I-42d CdSiAs2(110) covered by I4mm Pb2ZrTiO6(100) [perovskite (110)]
functional: r2SCAN+rVV10 with HSE06 band edges
valence offset (film less substrate): -2.16 eV

Fm-3m Mg2Si(111) covered by R-3m RbTbS2(10-14)
functional: r2SCAN+rVV10 with HSE06 band edges
remark: 4f levels left out
valence offset (film less substrate): -2.47 eV
conduction offset (film less substrate): 0.113 eV

Ia-3 In2O3(110) covered by Pnma ScAlO3(100)
functional: r2SCAN+rVV10 with HSE06 band edges
valence offset (film less substrate): -0.260 eV
conduction offset (film less substrate): 3.67 eV

I-42m Cu2HgSiTe4(001) covered by F-43m CdS(110)
functional: r2SCAN+rVV10 with HSE06 band edges
valence offset (film less substrate): -1.62 eV
conduction offset (film less substrate): -0.201 eV

R-3m RbLuO2(10-14) covered by Cmcm Ta3N5(001)
functional: r2SCAN+rVV10 with HSE06 band edges
valence offset (film less substrate): 2.04 eV
conduction offset (film less substrate): -0.891 eV

Fd-3m Ge(100) covered by C2/c Ba2ZnO3(001)
functional: r2SCAN+rVV10 with HSE06 band edges
valence offset (film less substrate): -2.99 eV
conduction offset (film less substrate): 0.806 eV

P63/mmc BN(0001) covered by Fm-3m KCl(100)
functional: r2SCAN+rVV10 with HSE06 band edges
valence offset (film less substrate): -0.360 eV
conduction offset (film less substrate): 0.717 eV

I4/mcm TlInTe2(100) covered by P41212 SiO2(101)
functional: r2SCAN+rVV10 with HSE06 band edges
valence offset (film less substrate): -3.96 eV
conduction offset (film less substrate): 2.68 eV

I41/amd YPO4(100) on F-43m BeS(111)B
functional: r2SCAN+rVV10 with HSE06 band edges
valence offset (film less substrate): -3.28 eV
conduction offset (film less substrate): 0.512 eV

P-3m1 SnS2(0001) covered by P21/c Ba2Bi2O5(100)
functional: r2SCAN+rVV10 with HSE06 band edges
valence offset (film less substrate): 1.53 eV
conduction offset (film less substrate): 1.98 eV

Pnma SrH2(001) covered by Fm-3m BaO(100)
functional: r2SCAN+rVV10 with HSE06 band edges
valence offset (film less substrate): 0.237 eV
conduction offset (film less substrate): -0.747 eV

F-43m AlSb(110) covered by P-3m1 HfS2(0001)
functional: r2SCAN+rVV10 with HSE06 band edges
valence offset (film less substrate): -1.46 eV
conduction offset (film less substrate): -1.16 eV

Pnma P2O5(100) covered by R-3c Al2O3(01-12)
functional: r2SCAN+rVV10 with HSE06 band edges
valence offset (film less substrate): 3.68 eV
conduction offset (film less substrate): 4.27 eV

P42/nmc HfO2(001) covered by R3m GeTe(11-20)
functional: r2SCAN+rVV10 with HSE06 band edges
valence offset (film less substrate): 4.27 eV
conduction offset (film less substrate): -1.33 eV

P-3m1 Ge2Sb2Te5(0001) covered by F-43m InAs(111)A
functional: r2SCAN+rVV10 with HSE06 band edges
valence offset (film less substrate): 0.304 eV
conduction offset (film less substrate): 0.261 eV

Pmn21 Cu2CdGeS4(010) covered by P42/mmc PtS(110), coincidence cell 2
functional: r2SCAN+rVV10 with HSE06 band edges
valence offset (film less substrate): 0.561 eV
conduction offset (film less substrate): 0.430 eV

Pnma YAlO3(100) covered by Ima2 Ca2Al2O5(010)
functional: r2SCAN+rVV10 with HSE06 band edges
valence offset (film less substrate): 0.937 eV
conduction offset (film less substrate): -1.13 eV

I4/mmm Na2HgO2(001) on Fd-3m Si(111), fit 3
functional: r2SCAN+rVV10 with HSE06 band edges
valence offset (film less substrate): -0.170 eV
conduction offset (film less substrate): 1.51 eV

P3221 SiO2(10-10) covered by P63/m AcBr3(10-10), coincidence cell 3
functional: r2SCAN+rVV10 with HSE06 band edges
valence offset (film less substrate): 2.04 eV
conduction offset (film less substrate): -0.894 eV

F-43m AlAs(110) covered by I-43d Sc4C3(110)
functional: r2SCAN+rVV10 with HSE06 band edges
valence offset (film less substrate): 1.66 eV
conduction offset (film less substrate): 0.654 eV

Pmn21 Cu2CdSiSe4(010) on I4/mmm Sr4P2O(110)
functional: r2SCAN+rVV10 with HSE06 band edges
valence offset (film less substrate): -1.45 eV
conduction offset (film less substrate): -1.78 eV

I4/mmm Bi2O2Te(101) covered by F-43m GaP(110)
functional: r2SCAN+rVV10 with HSE06 band edges
valence offset (film less substrate): -0.458 eV
conduction offset (film less substrate): 1.55 eV

Pnma SnS(100) covered by Fm-3m MgO(100)
functional: r2SCAN+rVV10 with HSE06 band edges
valence offset (film less substrate): -1.81 eV
conduction offset (film less substrate): 3.65 eV

I4/mmm XeF2(101) on P3221 SiO2(10-10)
functional: r2SCAN+rVV10 with HSE06 band edges
valence offset (film less substrate): 1.64 eV
conduction offset (film less substrate): -2.34 eV